With LAK + Boltzmann transport, we obtain for Al-terminated D022 Al3Ta(001) with a flat, clean surface (primitive surface cell) (remark: the same calculation in r2SCAN missed its lab check on pure metals) a diffusivity of surface scattering, 1 - p (0 if perfectly specular) of 0.017, a resistivity size-effect coefficient per surface, Δρ × t, thick-film limit of 1.63 μΩ cm nm, a diffuse scattering fraction 1 - p before relaxation (0 for specular scattering) of 0.014 and a surface-scattering contribution to the resistivity–thickness product per surface, thick-film limit, for fully diffuse scattering (p = 0) of 96.72 μΩ cm nm.